Formula, Symmetry, Method, Result
BaIn6, P4/nbm, r2SCAN, nearest neighbours (In–In) 2.85 Å; nearest neighbours (Ba–In) 3.65 Å
V6PtAl5, Immm, r2SCAN, nearest neighbours (Pt–Al) 2.54 Å; nearest neighbours (V–V) 2.64 Å; nearest neighbours (V–Al) 2.67 Å
Ba3Mg3Zn8, Immm, r2SCAN, nearest neighbours (Zn–Zn) 2.74 Å; nearest neighbours (Mg–Zn) 2.86 Å; nearest neighbours (Ba–Zn) 3.33 Å
RbInO, "C2/m, no. 12", r2SCAN+rVV10, nearest neighbours (In–O) 2.21 Å; nearest neighbours (Rb–O) 2.87 Å
CaLaNi₂P₂, "P3̄m1, no. 164", r2SCAN, nearest neighbours (Ni–P) 2.27 Å; nearest neighbours (Ca–P) 3.03 Å; nearest neighbours (La–Ni) 3.07 Å
MgRu₆Ga₅, "Immm, no. 71", r2SCAN, nearest neighbours (Ru–Ga) 2.56 Å; nearest neighbours (Mg–Ru) 2.67 Å
Ag4Au3Zn, Immm, r2SCAN, nearest neighbours (Au–Zn) 2.78 Å; nearest neighbours (Ag–Au) 2.79 Å
Y₅Ir₂In, "I4/mcm, no. 140", r2SCAN, nearest neighbours (Y–Ir) 2.85 Å; nearest neighbours (Y–In) 3.33 Å
Fe2OBr3, C2/m, r2SCAN+U+rVV10, nearest neighbours (Fe–O) 2.02 Å; nearest neighbours (Fe–Br) 2.56 Å
Sr₁₀As₄O₃, "I4/mmm, no. 139", r2SCAN+rVV10, nearest neighbours (Sr–O) 2.47 Å; nearest neighbours (Sr–As) 3.08 Å
palladium ditelluride (PdTe₂), "Pnma, no. 62", r2SCAN+rVV10, nearest neighbours (Pd–Te) 2.68 Å
La₃Pd₂CuAl₃, "P6̄2m, no. 189", r2SCAN, nearest neighbours (Cu–Al) 2.65 Å; nearest neighbours (Pd–Al) 2.96 Å; nearest neighbours (La–Pd) 3.04 Å
Hf₃Pd₃Al₂, "P6₃/mcm, no. 193", r2SCAN, nearest neighbours (Al–Al) 2.61 Å; nearest neighbours (Pd–Al) 2.72 Å; nearest neighbours (Hf–Pd) 2.73 Å
FeSeO4, Cmcm, r2SCAN+U, nearest neighbours (Se–O) 1.63 Å; nearest neighbours (Fe–O) 2.04 Å
Na₄HgPu₃S₈, "R3̄m, no. 166", r2SCAN, nearest neighbours (Pu–S) 2.76 Å; nearest neighbours (Hg–S) 2.80 Å; nearest neighbours (Na–S) 2.91 Å
La₂RhSi₂, "C2/m, no. 12", r2SCAN, nearest neighbours (Si–Si) 2.39 Å; nearest neighbours (Rh–Si) 2.47 Å; nearest neighbours (La–Rh) 3.00 Å; nearest neighbours (La–Si) 3.06 Å
TlYP₂S₆, "P2₁, no. 4", r2SCAN, nearest neighbours (P–S) 1.98 Å; nearest neighbours (Y–S) 2.84 Å; nearest neighbours (Tl–S) 3.17 Å
Eu₄NiRe₂O₁₂, "R3m, no. 160", r2SCAN+U, nearest neighbours (Re–O) 1.81 Å; nearest neighbours (Ni–O) 1.95 Å; nearest neighbours (Eu–O) 2.49 Å
Sr₂NiZn₇, "P4̄m2, no. 115", r2SCAN, nearest neighbours (Ni–Zn) 2.47 Å; nearest neighbours (Zn–Zn) 2.47 Å; nearest neighbours (Sr–Ni) 3.32 Å
SrAl₂TeO₆, "C2/c, no. 15", r2SCAN, nearest neighbours (Al–O) 1.75 Å; nearest neighbours (Te–O) 1.89 Å; nearest neighbours (Sr–O) 2.49 Å
potassium hexafluorostannate (K₂SnF₆), "P4₂/mnm, no. 136", r2SCAN, nearest neighbours (Sn–F) 1.98 Å; nearest neighbours (K–F) 2.58 Å
Sr2CaZn, Imm2, r2SCAN, nearest neighbours (Ca–Zn) 3.11 Å; nearest neighbours (Sr–Zn) 3.29 Å
La₂AgTe₄, "P2₁/m, no. 11", r2SCAN+rVV10, nearest neighbours (Ag–Te) 2.69 Å; nearest neighbours (La–Te) 3.17 Å
Sr₁₂Co₁₀O₂₇, "P1, no. 1", r2SCAN+U, nearest neighbours (Co–O) 1.79 Å; nearest neighbours (Sr–O) 2.42 Å
ScFe₄Ga, "F4̄3m, no. 216", r2SCAN, nearest neighbours (Fe–Fe) 2.44 Å; nearest neighbours (Fe–Ga) 2.87 Å; nearest neighbours (Sc–Fe) 2.87 Å
Zr₄Co₇Ga₆, "Im3̄m, no. 229", r2SCAN, nearest neighbours (Co–Ga) 2.48 Å; nearest neighbours (Zr–Co) 2.80 Å
C₁₆H₁₉BrO₂S, "P1̄, no. 2", r2SCAN+rVV10, nearest neighbours (C–H) 1.08 Å; nearest neighbours (C–C) 1.36 Å; nearest neighbours (C–O) 1.37 Å; nearest neighbours (O–S) 1.50 Å; nearest neighbours (C–Br) 1.90 Å
FeRuIr₆, "P4/mmm, no. 123", r2SCAN, nearest neighbours (Ir–Ir) 2.69 Å; nearest neighbours (Ru–Ir) 2.69 Å; nearest neighbours (Fe–Ir) 2.70 Å
EuIn₂Pb, "P4/mmm, no. 123", r2SCAN, nearest neighbours (Eu–Pb) 3.32 Å; nearest neighbours (In–In) 3.32 Å
KCoTaS₃, "P2₁/m, no. 11", r2SCAN, nearest neighbours (Co–S) 2.24 Å; nearest neighbours (Ta–S) 2.39 Å; nearest neighbours (K–S) 3.12 Å
CaNiRh2Ga4, R-3m, r2SCAN, nearest neighbours (Ni–Ga) 2.52 Å; nearest neighbours (Rh–Ga) 2.53 Å; nearest neighbours (Ca–Ga) 3.07 Å
SrRhPuO₆, "P3̄1c, no. 163", r2SCAN+U, nearest neighbours (Rh–O) 2.02 Å; nearest neighbours (Pu–O) 2.03 Å; nearest neighbours (Sr–O) 2.50 Å